{"compound": "clean c-TaN(100) with a distorted structure", "system": "surface Ta atom (bonded to 5 N, and to Sn of the adsorbate; 0.7 Å below the adsorbate-free surface's top heavy atom) beside reacted Sn(NMe2)4 (split into C6H18N3Sn (on Ta) and C2H6N (on Ta)), adsorbed at an areal density of 0.65/nm²", "method": "RPBE ΔSCF on r²SCAN+rVV10 geometries", "remark": "its lab check passed, but had no case like this; the thin slab distorts; the surface is metastable, as it has a lower form; the slab is probably too thin, so it may be 0.4 eV off; other products may be lower", "core-level Ta 4f7/2 binding-energy shift (relative to the substrate's own line) [eV]": -0.28}